DFT results

compound & symmetry & case & theory & strain energy per atom [meV/atom] & average in-plane stress (tensile positive) [GPa] \\
\hline
rhombohedral ordered Ga0.25Al0.75P0.25As0.75 & R3m & (0001)-plane biaxial strain: -2% & PET-MAD-S 1.6 (machine-learned potential) & 9.039 & -3.373 \\